Simulation summary

r²SCAN+rVV10 run on H/O/TiN(111) with a full O layer on the next-layer N sites and an H:O ratio of 1:3, H sitting on O, reaction O-H* + HfCl4 → O-HfCl3* + HCl at a full inhibitor layer of trimethoxy(propyl)silane (bound by Si(nPr)(OMe)3 + H* → SiC5H13O2* + CH4O; 1.8 per nm²), less one molecule per cell,, 1.62 nm² cell finished: reacting H-Cl distance at the transition state = 1.34 Å, reacting Hf-O distance at the transition state = 2.10 Å, reacting O-H distance at the transition state = 1.67 Å, reacting Hf-Cl distance at the transition state = 2.83 Å
r²SCAN+rVV10 run on a-Si3N4 with an areal density of 4.3 per nm² for NH2 and 4.3 per nm² for NH, reaction N-H* + HfCp2Cl2 → N-Hf(C5H5)2Cl* + HCl (HfCp2Cl2 = dichlorobis(cyclopentadienyl)hafnium) at a full inhibitor layer of acetic acid (bound by AcOH + NH2* → C2H3O2* + NH3; 4.3 per nm²), 1.16 nm² cell (remark: a spectator ligand has slipped on or left its metal; one patch of a glass that a learned potential made; the slab has a lower form) finished: reacting H-Cl distance at the transition state = 1.44 Å, reacting Hf-N distance at the transition state = 2.16 Å, reacting N-H distance at the transition state = 1.53 Å, reacting Hf-Cl distance at the transition state = 3.58 Å
r²SCAN+rVV10 run on amorphous Al2O3 with 7.2×10¹⁴ OH/cm², reaction O-H* + MoO2Cl2 → O-MoO2Cl* + HCl at a full inhibitor layer of (dimethylamino)trimethylsilane (bound by SiMe3(NMe2) + H* → SiC3H9* + C2H7N; 2.7 per nm²), 1.11 nm² cell (remark: one patch of a glass that a learned potential made; the slab has a lower form) finished: reacting H-Cl distance at the transition state = 1.50 Å, reacting Mo-O distance at the transition state = 1.88 Å, reacting O-H distance at the transition state = 1.31 Å, reacting Mo-Cl distance at the transition state = 3.35 Å
r²SCAN+rVV10 run on amorphous TiO2 with 4.1 OH per nm², reaction O-H* + MoO2Cl2 → O-MoO2Cl* + HCl at a full inhibitor layer of aniline (bound by aniline + OH* → C6H6N* + H2O; 2.7 per nm²), less one molecule per cell,, 1.46 nm² cell (remark: one patch of a glass that a learned potential made) finished: reacting H-Cl distance at the transition state = 1.46 Å, reacting Mo-O distance at the transition state = 1.88 Å, reacting O-H distance at the transition state = 1.32 Å, reacting Mo-Cl distance at the transition state = 2.81 Å
r²SCAN+rVV10 run on amorphous SiO2 with 4.1×10¹⁴ OH/cm², reaction O-H* + ZrCl4 → O-ZrCl3* + HCl at a full inhibitor layer of (dimethylamino)trimethylsilane (bound by SiMe3(NMe2) + H* → SiC3H9* + C2H7N; 2.8 per nm²), 1.45 nm² cell (remark: one patch of a glass that a learned potential made; the slab has a lower form) finished: reacting H-Cl distance at the transition state = 1.40 Å, reacting Zr-O distance at the transition state = 2.06 Å, reacting O-H distance at the transition state = 1.47 Å, reacting Zr-Cl distance at the transition state = 2.77 Å
r²SCAN+rVV10 run on bare Mo(110), reaction [C6H5N]H* + MoO2Cl2 → [C6H5N]MoO2Cl* + HCl at a full inhibitor layer of aniline (bound by aniline → C6H6N* + ½ H2; 2.6 per nm²), 1.54 nm² cell finished: reacting H-Cl distance at the transition state = 1.43 Å, reacting Mo-N distance at the transition state = 1.98 Å, reacting N-H distance at the transition state = 1.59 Å, reacting Mo-Cl distance at the transition state = 3.19 Å
r²SCAN+rVV10 run on amorphous HfO2 with 6.7×10¹⁴ OH/cm², reaction O-H* + MoO2Cl2 → O-MoO2Cl* + HCl at a full inhibitor layer of aniline (bound by aniline + OH* → C6H6N* + H2O; 4.2 per nm²), less one molecule per cell,, 1.19 nm² cell (remark: one patch of a glass that a learned potential made) finished: reacting H-Cl distance at the transition state = 1.44 Å, reacting Mo-O distance at the transition state = 1.89 Å, reacting O-H distance at the transition state = 1.40 Å, reacting Mo-Cl distance at the transition state = 2.72 Å
r²SCAN+rVV10 run on amorphous Ta2O5 with 4.7×10¹⁴ OH/cm², reaction O-H* + MoCl5 → O-MoCl4* + HCl at a full inhibitor layer of acetylacetone (enol) (bound by Hacac + OH* → C5H7O2* + H2O; 3.1 per nm²), 1.27 nm² cell (remark: one patch of a glass that a learned potential made; the slab has a lower form) finished: reacting H-Cl distance at the transition state = 1.47 Å, reacting Mo-O distance at the transition state = 1.90 Å, reacting O-H distance at the transition state = 1.32 Å, reacting Mo-Cl distance at the transition state = 2.61 Å
r²SCAN+rVV10 run on monoclinic ZrO2(-111), hydroxylated (4.5 bridging OH per nm²), reaction [C4H10O3P]H* + HfCl4 → [C4H10O3P]HfCl3* + HCl at a full inhibitor layer of butylphosphonic acid (bound by BuPO3H2 + OH* → PC4H10O3* + H2O; 4.5 per nm²), less one molecule per cell,, 1.33 nm² cell (remark: an unconfirmed saddle; the reference layer relaxed to a lower form) finished: reacting H-Cl distance at the transition state = 1.43 Å, reacting Hf-O distance at the transition state = 2.09 Å, reacting O-H distance at the transition state = 1.40 Å, reacting Hf-Cl distance at the transition state = 2.61 Å